Computed values

formula, system, theory, remark, quadrupole coupling C_Q of ⁷¹Ga [MHz]
amorphous Ga-Zn mixed oxide with a molar Ga-to-Zn ratio of 5:1, "Ga atom (bonded to 4 O; 3.88 Å from the defect) at an O vacancy holding one H (charge +1; as H on metal; the missing O was bonded to 2 Ga and 1 Zn; nearest metals Ga at 1.8 Å, Ga at 2.2 Å, Zn at 2.4 Å, Ga at 2.9 Å and Ga at 3.1 Å)", HSE06 on r²SCAN geometries, "such values missed their lab check; a learned potential made the glass; the sign means little, as η is near 1", -11.0
"In-Ga-Zn oxide (amorphous, 2:3:1 metal atomic ratio)", "Ga atom (bonded to 4 O at 1.82 to 1.91 Å), defect-free quenched configuration #5", r²SCAN with semicore states, "such values missed their lab check; a learned potential made the glass; the sign means little, as η is near 1", 22.9
amorphous In-Ga-Zn oxide (In:Ga:Zn = 1:4:1), "Ga atom (bonded to 4 O; 3.76 Å from the defect) at an O vacancy holding one H (charge +1; as H on metal; the missing O was bonded to 2 Ga and 1 Zn; nearest metals Ga at 1.7 Å, Ga at 2.2 Å, Zn at 2.7 Å, Ga at 2.9 Å and Ga at 3.5 Å)", HSE06 on r²SCAN geometries, "such values missed their lab check; a learned potential made the glass; the sign means little, as η is near 1", 20.0
amorphous Ga-Zn mixed oxide with a molar Ga-to-Zn ratio of 2:1, "Ga atom (bonded to 5 O; 3.51 Å from the defect) at an O vacancy holding one H (charge -1; as H on metal; the missing O was bonded to 2 Ga and 1 Zn; nearest metals Ga at 1.6 Å, Zn at 1.8 Å, Ga at 3.1 Å, Zn at 3.4 Å and Ga at 3.5 Å)", LAK on r²SCAN geometries, such values missed their lab check; a learned potential made the glass; metals trap two of the electrons, -14.9
amorphous Ga2O3, "Ga atom (bonded to 5 O; 3.50 Å from the defect) at interstitial H (charge -1; as H on metal; nearest metals Ga at 1.6 Å, Ga at 2.8 Å, Ga at 2.9 Å, Ga at 3.0 Å and Ga at 3.2 Å)", HSE06 on r²SCAN geometries, such values missed their lab check; a learned potential made the glass; usually not the lowest form at this charge, 12.8
amorphous Ga-Zn mixed oxide with a molar Ga-to-Zn ratio of 1:1, "Ga atom (bonded to 5 O at 1.86 to 2.11 Å), defect-free quenched configuration #7", LAK on r²SCAN geometries, such values missed their lab check; a learned potential made the glass, 16.8
amorphous In-Ga mixed oxide with a molar In-to-Ga ratio of 1:5, "Ga atom (bonded to 4 O; 3.16 Å from the defect) at interstitial H (charge -1; as a hydroxyl; nearest metals In at 2.5 Å, Ga at 2.6 Å, Ga at 2.6 Å, In at 3.0 Å and Ga at 3.2 Å)", HSE06 on r²SCAN geometries, "such values missed their lab check; a learned potential made the glass; metals trap two of the electrons, and in HSE06 such forms are almost never as stable as charge +1", 25.5